Computed values

Q: What does r2SCAN+D3(BJ) give for monoclinic Sn2SSe3 [C2/m] (ordering with C2/m symmetry, 46% of pairs unlike)?
A: The enthalpy of formation is -0.36 eV atom⁻¹.

Q: What does r2SCAN give for rhombohedral AuIrRh2Mg4 [R-3m]?
A: The enthalpy of formation is -0.53 eV atom⁻¹.

Q: What does PBEsol give for cubic InFeGd3 [Pm-3m]?
A: The enthalpy of formation is -0.14 eV atom⁻¹.

Q: What does HSE06 give for In2SbAs [P-6m2] (remark: doubtful: it includes the strain energy of another functional's geometry)?
A: The enthalpy of formation is -0.02 eV atom⁻¹.

Q: What does LAK give for trigonal Ru2SrSe6 [P-31m]?
A: The enthalpy of formation is -0.55 eV atom⁻¹.

Task: estimate the mBEEF result for trigonal Hf6CO2 [P-31m].
Answer: enthalpy of formation -1.43 eV atom⁻¹

Q: What does PET-OMat-S (machine-learned potential) give for Hg5ZnS3Se3 [P3m1]?
A: The enthalpy of formation is -0.24 eV atom⁻¹.

Task: estimate the LDA result for trigonal PtLaSbO6 [P312] (remark: doubtful: it includes the strain energy of another functional's geometry).
Answer: enthalpy of formation -2.11 eV atom⁻¹